A Si atom (bonded to 1 H at 1.50 Å, 2 O at 1.64 Å and 1 Si at 2.28 Å; bonded to the added H; 0.5 Å into the amorphous SiO2 from the interface) at interstitial H (charge 0; spin moment 1 μB; 0.1 Å into the Si from the interface) in a stack of SiO2 on (001) silicon (model 2) was studied in r²SCAN ΔSCF on HSE06 geometries (remark: atoms' shifts narrowly missed their lab check; one small model of the interface; the mean of any spin-split line; the frozen core made Si's shifts 12% too large in test molecules; includes this model's interface dipole), where its Si 2p BE shift (zero at the mean line inside defect-free Si) equals 1.91 eV.
Within PBEsol ΔSCF on r²SCAN geometries, La on Hf's site next to a vacancy of O in HfSiO4 in I41/amd (charge -1, atom: Si with 3 O at 1.67 to 1.69 Å, 1.4 Å from the defect) (remark: such values missed their lab check; the frozen core may make Si's shifts 10 to 20% too large) is found to have a Si 2p core-level shift relative to the perfect crystal of -1.45 eV.
Within HSE06 ΔSCF on r²SCAN geometries, a pair made of Be incorporated on the Si sublattice and P incorporated on the C sublattice (Be_Si–P_C) in 4H-SiC (4H polytype, charge -1, on the Si site with 4 C at 1.89 to 1.90 Å and the C site with 4 Si at 1.89 Å, atom: Si with 3 C at 1.86 to 1.87 Å and 1 P at 2.14 Å, 2.1 Å from the defect) (remark: such values missed their lab check; the frozen core may make Si's shifts 10 to 20% too large) is found to have a Si 2p XPS chemical shift vs. the equivalent site in the defect-free crystal of -0.52 eV and a Si 2p core-level shift with respect to the site-averaged pristine bulk value of -0.50 eV.
Within PBEsol ΔSCF on HSE06 geometries, a Si atom (bonded to 1 O at 1.62 Å and 3 N at 1.75 to 1.77 Å; 3.6 Å from the defect's centre; 1.6 Å into the amorphous Si3N4 from the interface) at an N vacancy with added Cl (charge 0; 1.9 Å into the amorphous SiO2 from the interface) in a stack of SiO2 on Si3N4 (remark: atoms' shifts narrowly missed their lab check; one small model of the interface; atoms move off their sites; the frozen core made Si's shifts 12% too large in test molecules) is found to have a ΔBE(Si 2p) vs. the interior mean of defect-free amorphous Si3N4 of 0.80 eV, an initial-state component of the Si 2p binding-energy shift, referenced to the average peak position inside the pristine a-Si3N4 of 0.67 eV and a final-state term in ΔE_B(Si 2p), taking the interior mean of the defect-free amorphous Si3N4 as zero of 0.13 eV.
A Si atom (bonded to 1 O at 1.67 Å, 1 N at 1.71 Å and 2 Si at 2.30 to 2.32 Å; bonded to the added N; 0.7 Å into the Si from the Si/SiO2 interface at the channel's upper face) at a Si dangling bond (backed by two Si and one O) with added NH2 (charge 0; 0.2 Å into the amorphous SiO2 from the Si/SiO2 interface at the channel's upper face) in a stack of HfO2 on SiO2/Si(001) was studied in PBEsol ΔSCF on HSE06 geometries (remark: atoms' shifts narrowly missed their lab check; one small model of the interface; the frozen core made Si's shifts 12% too large in test molecules), where its Si 2p core-level shift (CLS) referenced to the same atom in the defect-free cell equals 0.12 eV, its Si 2p initial-state shift referenced to the same atom without the defect equals 0.08 eV and its final-state term of ΔE_B(Si 2p) relative to the same atom in the defect-free model equals 0.04 eV.
Within PBEsol ΔSCF on HSE06 geometries, a Si atom (bonded to 2 Si at 2.35 to 2.59 Å and 2 Ge at 2.38 to 2.49 Å; 2.1 Å from the defect's centre; 3.5 Å into the Si0.5Ge0.5 from the interface) at a Ge vacancy (charge -2; 2.1 Å into the Si0.5Ge0.5 from the interface) in a stack of pseudomorphic Si0.5Ge0.5 on Si(001) (remark: atoms' shifts narrowly missed their lab check; one small model of the interface; the frozen core made Si's shifts 12% too large in test molecules) is found to have a Si 2p core-level shift (CLS) referenced to the same atom in the defect-free cell of -0.59 eV, a Si 2p initial-state shift referenced to the same atom without the defect of -0.41 eV and a final-state term of ΔE_B(Si 2p) relative to the same atom in the defect-free model of -0.18 eV.
A Si atom (bonded to 2 O at 1.64 to 1.69 Å and 2 N at 1.69 to 1.77 Å; bonded to the added N; 1.7 Å into the amorphous Si4O5N2 from the interface) at an O vacancy with added NH (charge 0; 0.2 Å into the amorphous Si4O5N2 from the interface) in a stack of Si4O5N2/Si(001) interface was studied in HSE06 ΔSCF (remark: atoms' shifts narrowly missed their lab check; one small model of the interface; the frozen core made Si's shifts 12% too large in test molecules; includes this model's interface dipole), where its Si 2p BE shift (zero at the mean line inside defect-free Si) equals 3.51 eV.
A Si atom (bonded to 1 F at 1.57 Å and 3 O at 1.61 to 1.64 Å; bonded to the added F; 5.8 Å into the amorphous SiO2 from the other interface) at an O vacancy with added 2 F (charge 0; 5.3 Å into the amorphous SiO2 from the interface) in a stack of a-SiO2/a-InGaZnO4 stack (model 2) was studied in PBEsol ΔSCF on HSE06 geometries (remark: atoms' shifts narrowly missed their lab check; one small model of the interface; the frozen core made Si's shifts 12% too large in test molecules), where its ΔBE(Si 2p) vs. the interior mean of defect-free amorphous SiO2 equals 0.35 eV, its initial-state component of the Si 2p binding-energy shift, referenced to the average peak position inside the pristine a-SiO2 equals 0.17 eV and its final-state term in ΔE_B(Si 2p), taking the interior mean of the defect-free amorphous SiO2 as zero equals 0.18 eV.
Within r²SCAN ΔSCF, F on O's site next to interstitial H in ZrSiO4 in I41/amd (charge 0, atom: Si with 1 H at 1.45 Å, 3 O at 1.64 to 1.65 Å and 1 F at 2.12 Å, 1.5 Å from the defect) (remark: such values missed their lab check; the frozen core may make Si's shifts 10 to 20% too large) is found to have a Si 2p core-level shift relative to the perfect crystal of -0.47 eV, a Si 2p initial-state CLS vs. defect-free bulk of -0.31 eV and a ΔE_B(Si 2p) due to final-state effects (vs. the pristine host) of -0.16 eV.
Within HSE06 ΔSCF, a Si atom (bonded to 1 O at 1.66 Å and 2 C at 1.88 Å; 1.8 Å from the defect's centre; 0.9 Å into the 4H-SiC from the interface at the Si face (0001) of 4H-SiC) at a C vacancy (charge 0; 1.3 Å into the 4H-SiC from the interface at the Si face (0001) of 4H-SiC) in a stack of SiO2 on the polar faces of 4H-SiC (remark: atoms' shifts narrowly missed their lab check; one small model of the interface; atoms move off their sites; the frozen core made Si's shifts 12% too large in test molecules) is found to have a Si 2p core-level shift relative to the mean binding energy inside defect-free 4H-SiC of 0.41 eV.
A pair made of Hf incorporated on the La sublattice and Si incorporated on the La sublattice (Hf_La–Si_La) in A-type La2O3 (charge +2, atom: Si with 4 O at 1.63 to 1.68 Å, part of the defect) was studied in PBEsol ΔSCF on r²SCAN geometries (remark: such values missed their lab check; the frozen core may make Si's shifts 10 to 20% too large), where its Si 2p binding energy minus that of silicon substituting for lanthanum in charge state +1 equals 0.04 eV.